First-principles data

ZrCoLa2O6 in P4/mmm was studied in PBE (remark: doubtful: it includes the strain energy of another functional's geometry), where its formation energy per atom equals -2.82 eV atom⁻¹.
Within PBE, Cu2InGaO4 in P-3m1 is found to have a formation energy per atom of -1.19 eV atom⁻¹.
ZnGeO3 in C2/m was studied in MACE-MPA-0 (machine-learned potential), where its formation energy per atom equals -1.65 eV atom⁻¹.
Within PBE, MnMgO2 in Cm is found to have a formation energy per atom of -2.03 eV atom⁻¹.
Within r²SCAN, a sheet of TaMoSe4 (remark: doubtful: it includes the strain energy of another functional's geometry) is found to have a formation energy per atom of -0.81 eV atom⁻¹.
MgCuS2 in P-6m2 was studied in LDA (remark: doubtful: it includes the strain energy of another functional's geometry), where its formation energy per atom equals -0.63 eV atom⁻¹.
PbSrZr2O6 in P4mm was studied in r²SCAN (remark: doubtful: it includes the strain energy of another functional's geometry), where its formation energy per atom equals -3.11 eV atom⁻¹.
ZrTi7Si8 in Pmmm was studied in PBEsol, where its formation energy per atom equals -0.61 eV atom⁻¹.
Sr2NbRuO6 in I4/m was studied in MACE-MPA-0 (machine-learned potential), where its formation energy per atom equals -2.52 eV atom⁻¹.
In2NP in P-6m2 was studied in rev-vdW-DF2, where its formation energy per atom equals 0.59 eV atom⁻¹.
Within RPBE, Ti2ZrPb3O9 in P-3m1 (remark: doubtful: it includes the strain energy of another functional's geometry) is found to have a formation energy per atom of -2.16 eV atom⁻¹.
Co2Ru2MoTa in Imm2 was studied in PBEsol, where its formation energy per atom equals 0.00 eV atom⁻¹.
Within PBEsol, Ti2MoWFe8 in P3m1 (remark: doubtful) is found to have a formation energy per atom of -0.20 eV atom⁻¹.
Within PBE, CrFeO3 in R3c is found to have a formation energy per atom of -1.63 eV atom⁻¹.
Within r²SCAN, TlAl in Cmmm (remark: doubtful: it includes the strain energy of another functional's geometry) is found to have a formation energy per atom of 0.39 eV atom⁻¹.
K2In3Ga3 in R3m was studied in PBE+D3 (remark: doubtful: it includes the strain energy of another functional's geometry), where its formation energy per atom equals 0.04 eV atom⁻¹.
AgInCl4 in C2/m was studied in LDA, where its formation energy per atom equals -1.14 eV atom⁻¹.
Li4AsI in I4/mmm was studied in PBE, where its formation energy per atom equals -0.58 eV atom⁻¹.
Within r²SCAN, TiNiGa in P-62m is found to have a formation energy per atom of -0.59 eV atom⁻¹.
Within revTPSS, LaSi2TaO8 in I-4m2 (remark: doubtful: it includes the strain energy of another functional's geometry) is found to have a formation energy per atom of -2.85 eV atom⁻¹.
HFeS2 in Cmcm was studied in PBE (remark: doubtful: it includes the strain energy of another functional's geometry), where its formation energy per atom equals -0.18 eV atom⁻¹.
Within PET-OMat-S (machine-learned potential), Ga2W3Hf3 in R32 is found to have a formation energy per atom of -0.01 eV atom⁻¹.
BiCa4SbO in I4mm was studied in PBE (remark: doubtful: it includes the strain energy of another functional's geometry), where its formation energy per atom equals -1.57 eV atom⁻¹.
Cu2Al3 in P-3m1 was studied in PBEsol (remark: doubtful: it includes the strain energy of another functional's geometry), where its formation energy per atom equals -0.17 eV atom⁻¹.
Within r²SCAN, NiNa2Cl4 in I41/amd (ferromagnetic configuration) is found to have a formation energy per atom of -1.47 eV atom⁻¹.
SnTi2Sr3O9 in P4/mmm was studied in PBE, where its formation energy per atom equals -2.82 eV atom⁻¹.
Within PBEsol, TaHfSi2 in Pmmn is found to have a formation energy per atom of -0.42 eV atom⁻¹.
Ga3InAl2N3P3 in P31m was studied in MACE-MPA-0 (machine-learned potential), where its formation energy per atom equals -0.45 eV atom⁻¹.
Co2Si in P63/mmc was studied in PBEsol, where its formation energy per atom equals -0.46 eV atom⁻¹. When Co2Si (Pnma) is measured, the formation enthalpy is -27.6 kcal/mol (298 K, listed as formation energy).
In2PSb in P3m1 was studied in PBE (remark: doubtful: it includes the strain energy of another functional's geometry), where its formation energy per atom equals -0.12 eV atom⁻¹.
SnGaCo3S2 in R-3m was studied in PBE (remark: doubtful: it includes the strain energy of another functional's geometry), where its formation energy per atom equals -0.27 eV atom⁻¹.
Within PBE, Hf3Sr2BaO9 in P-3m1 (remark: doubtful: it includes the strain energy of another functional's geometry) is found to have a formation energy per atom of -3.37 eV atom⁻¹.